Computed values

At the ωB97X-D3(BJ) level, gaseous tBu-dad⁺ (doublet, cation of: 1,4-di-tert-butyl-1,4-diazabutadiene) (remark: the ion is at best metastable) shows an E_ZPE of 7.812 eV. According to ωB97X-D3(BJ), gaseous Fe(PF3)3⁻ (quartet, anion of: tris(trifluorophosphine)iron) (remark: a ground state's spin is unsure) has an E_ZPE of 0.844 eV. According to ωB97X-D3(BJ), gaseous SbH3 (name: antimony trihydride) has an E_ZPE of 0.535 eV. According to ωB97X-D3(BJ), gaseous Ru(CO)3(PF3)⁺ (doublet, cation of: tricarbonyl(trifluorophosphine)ruthenium) has an E_ZPE of 0.988 eV. According to ωB97X-D3(BJ), gaseous Bi(OMe)2 (name: dimethoxobismuth) has an E_ZPE of 2.254 eV. According to ωB97X-D3(BJ), gaseous WOCl3 (name: trichlorooxotungsten) has an E_ZPE of 0.186 eV, a smallest harmonic wavenumber of 66 cm-1 and a harmonic wavenumber of the highest-frequency mode of 1088 cm-1. According to ωB97X-D3(BJ), gaseous CFCl3⁺ (doublet, in loosely held pieces, cation of: trichlorofluoromethane) has an E_ZPE of 0.300 eV, a smallest harmonic wavenumber of 55 cm-1 and a harmonic wavenumber of the highest-frequency mode of 1410 cm-1. According to ωB97X-D3(BJ), gaseous IBr⁻ (doublet, anion of: iodine monobromide) has an E_ZPE of 0.009 eV and an ω_e of 145 cm-1. At the ωB97X-D3(BJ) level, gaseous Zn(O2CH)2 (name: bis(formato)zinc) shows an E_ZPE of 1.303 eV. At the ωB97X-D3(BJ) level, gaseous TaEt⁺ (quartet, rearranged, cation of: ethyltantalum) shows an E_ZPE of 1.712 eV, a smallest harmonic wavenumber of 196 cm-1 and a harmonic wavenumber of the highest-frequency mode of 3203 cm-1. According to ωB97X-D3(BJ), gaseous CF3 (name: trifluoromethyl radical) has an E_ZPE of 0.333 eV. According to ωB97X-D3(BJ), gaseous Y(SH)3 (name: tris(sulfanyl)yttrium) has an E_ZPE of 0.696 eV, a smallest harmonic wavenumber of 41 cm-1 and a harmonic wavenumber of the highest-frequency mode of 2715 cm-1. According to ωB97X-D3(BJ), gaseous GeO(OH)2⁺ (doublet, cation of: dihydroxooxogermanium) has an E_ZPE of 0.822 eV, a smallest harmonic wavenumber of 199 cm-1 and a harmonic wavenumber of the highest-frequency mode of 3787 cm-1. According to ωB97X-D3(BJ), gaseous GaH3(OH2) (name: aquatrihydridogallium) has an E_ZPE of 1.228 eV, a smallest harmonic wavenumber of 93 cm-1 and a harmonic wavenumber of the highest-frequency mode of 3919 cm-1. At the ωB97X-D3(BJ) level, gaseous NbH⁺ (quartet, cation of: niobium monohydride) shows an E_ZPE of 0.116 eV and an ω_e of 1878 cm-1. According to ωB97X-D3(BJ), gaseous NF3⁻ (doublet, much stretched, anion of: nitrogen trifluoride) has an E_ZPE of 0.189 eV.